DFT results

| crystal | symmetry | system | theory | remark | result |
|---|---|---|---|---|---|
| Ta2MoVS8 | Pmm2 | neutral S vacancy (next to 1 Mo and 2 Ta), 24-atom cell | r²SCAN+D3(BJ) | - | density of states within about 0.4 eV of the Fermi level 0.313 states/eV per atom; spin polarisation near the Fermi level -21.08 %; net spin moment of the cell 4.896 μB; largest spin moment on one atom 1.308 μB |
| Ge8 Si5 Sn3 | R3m | - | rev-vdW-DF2 | - | density of states within about 0.4 eV of the Fermi level 0.087 states/eV per atom |
| Ca2 Ga2 Sr1 | I4/mmm | La-for-Sr substitution, 1 in 5 | DFT (PBEsol) | - | density of states within about 0.4 eV of the Fermi level 0.910 states/eV per atom |
| Nb1 Pt1 S3 Se1 | Pm | - | GFN1-xTB (tight binding) | doubtful: it relaxed to a cell whose proportions differ from the given one's by over 8% | density of states within about 0.4 eV of the Fermi level 0.644 states/eV per atom |
| C4 Ge2 Si5 Sn1 | Pm | neutral vacant Si site (site 2 of 5), 24-atom cell | DFT (r2SCAN) | doubtful | density of states within about 0.4 eV of the Fermi level 0.123 states/eV per atom |
| 6R-TaSe₂ | R3m | Al-for-Ta substitution (site 1 of 2), 1 in 8 | DFT (LDA) | doubtful: the cells may differ in a second way, such as a distortion that only some of them made, so their differences needn't come from the stated change | density of states within about 0.4 eV of the Fermi level 0.479 states/eV per atom |
| As1 Nb4 Ni1 | P4/mcc | neutral vacant As site, 24-atom cell | DFT (r2SCAN) | - | density of states within about 0.4 eV of the Fermi level 0.964 states/eV per atom |
| Mo1 Nb11 | Cmmm | - | hybrid DFT (HSE06) | - | density of states within about 0.4 eV of the Fermi level 1.125 states/eV per atom |